Calculated properties

| Compound | Functional | Remark | Result |
|---|---|---|---|
| P6₃/mmc Ta₂GaC(0001)/Pm3̄m PbTiO₃(100) Schottky contact | r2SCAN+rVV10 with HSE06 band edges | this method failed a lab check: a barrier's change between two metals on one substrate | electron barrier 0.06 eV; hole barrier 2.65 eV |
| F4̄3m AlSb(110)/I4̄2d AgGaTe₂(110) heterojunction, coincidence cell 3 | r2SCAN+rVV10 with dielectric-dependent hybrid r2SCAN band edges | this method missed its lab check | valence offset (film less substrate) 0.14 eV; conduction offset (film less substrate) 0.66 eV |
| ReSi on top of Si(111), with interfacial Pt | r2SCAN with HSE06 band edges | this method failed its lab check | electron barrier 0.73 eV; hole barrier 0.39 eV |
| P3̄m1 SnSe₂(0001)/P2₁3 OsSi(100) heterojunction | r2SCAN+rVV10 with HSE06 band edges | - | valence offset (film less substrate) -1.04 eV; conduction offset (film less substrate) -0.57 eV |
| R3m MoS₂(0001)/P2₁/c Ag₂SiS₃(101̄) heterojunction | r2SCAN+rVV10 with HSE06 band edges | - | valence offset (film less substrate) 0.32 eV; conduction offset (film less substrate) -0.78 eV |
| WSi₂ on top of GaAs(110) | r2SCAN meta-GGA | - | interface energy 1.96 J/m² |
| Ni₃Ge on top of 4H-SiC(0001) | r2SCAN meta-GGA | - | interface energy 1.13 J/m² |
| Pnma LaScO₃(001)/Fm3̄m PbS(110) heterojunction | r2SCAN+rVV10 with HSE06 band edges | - | valence offset (film less substrate) -2.26 eV |
| β-(Al0.75Ga0.25)2O3/β-(Al0.25Ga0.75)2O3 interface grown on β-(Al0.75Ga0.25)2O3(2̄01) | a dielectric-dependent hybrid with spin–orbit coupling | - | electron barrier from the first layer into the second -0.958 eV; calculated first layer's gap 7.043 eV; calculated second layer's gap 5.748 eV |
| 1L-MoS₂ covered by Cm ScAl₃N₄(010) | r2SCAN+rVV10 | an idealized interface; this method failed its lab check | inverse interface capacitance with relaxed ions 3.6 m²/F; added equivalent oxide thickness with relaxed ions 1.2 Å |
| Fm3̄m TiN(100) covered by Pnma YF₃(010) | r2SCAN+rVV10 | an idealized interface; this method failed its lab check | inverse interface capacitance with frozen ions 1.2 m²/F; added equivalent oxide thickness with frozen ions 0.4 Å |
| Y₂In on top of AlN(0001̄) | r2SCAN meta-GGA | - | interface energy 1.32 J/m² |